First-principles data

When Mg2Hg2ZnTe5 (space group R3m) is calculated with BLYP+D3, the effective mass of electrons is 0.06 m_e. We ran DFT-PBEsol on MgHg2Zn2Te5 (space group Imm2) and found that its effective mass of electrons is 0.04 m_e. We ran DFT-PBEsol on BaO8S2Sr (space group R-3) and found that its effective mass of electrons is 0.48 m_e. When AlLiPdTi (space group F-43m) is calculated with BEEF-vdW, the effective mass of electrons is 1.82 m_e. We ran rVV10 on HgPb2Se6Sn3 (space group Cm) (remark: doubtful) and found that its effective mass of electrons is 0.18 m_e. We ran BLYP+U on Be3PbS3Se (space group P3m1) (remark: doubtful: the gap is so narrow that the bands may be inverted) and found that its effective mass of electrons is 0.97 m_e. When Ba3O9Sn2Ti (space group P-3m1) is calculated with DFT-PBEsol, the effective mass of electrons is 0.35 m_e. When Cs3Ag2Cl (space group P4/mmm) is calculated with DFT-r2SCAN (remark: doubtful), the effective mass of electrons is 0.38 m_e. We ran DFT-r2SCAN on Bi4O4SeTe (space group Cmmm) and found that its effective mass of electrons is 0.16 m_e. We ran LDA (VWN) on CaPbS2 (space group R-3m) and found that its effective mass of electrons is 0.25 m_e. When CsRb3Te2 (space group P-4m2) is calculated with DFT-HSE06, the effective mass of electrons is 0.32 m_e. When rubidium hexafluorogermanate (Rb2GeF6) (space group Fm-3m) (at the lattice parameters of Cs2GeF6) is calculated with GLLB-SC, the effective mass of electrons is 0.96 m_e. We ran DFT-r2SCAN on Ca2S3SeZn2 (space group Pm) and found that its effective mass of electrons is 0.38 m_e. We ran DFT-PBEsol on Ti2Ni2InBi (space group I-42d) (remark: doubtful) and found that its effective mass of electrons is 0.76 m_e. We ran DFT-PBEsol on InPtTa (space group F-43m) and found that its effective mass of electrons is 0.21 m_e. We ran DFT-HSE06 on BiO4Sc (space group C2/c) and found that its effective mass of electrons is 0.41 m_e.